Simulation summary

Si(100)-(2×1), with one NH2 and one H on each dimer, and every NH2 on the same side of the row versus amorphous SiO2 with 4.1 OH per nm², initial uptake of methoxo(methyl)bis(methylcyclopentadienyl)hafnium with no inhibitor, P_prec = 10 Pa
functional: transition-state theory on HSE06-D3(BJ)//r2SCAN+rVV10 (no better than guessing on published processes)
remark: r2SCAN+rVV10 missed its lab check on sticking probabilities; first steps on ideal surfaces, not a film's selectivity; one patch of a glass that a learned potential made; the reference surface relaxed to a lower form; the slab has a lower form; this approach missed its lab check on selectivity
decimal logarithm of the uptake rate on nitridated Si relative to that on SiO2 at 150 °C: -10.6
decimal logarithm of the uptake rate on nitridated Si relative to that on SiO2 at 250 °C: -9.8
decimal logarithm of the uptake rate on nitridated Si relative to that on SiO2 at 350 °C: -8.4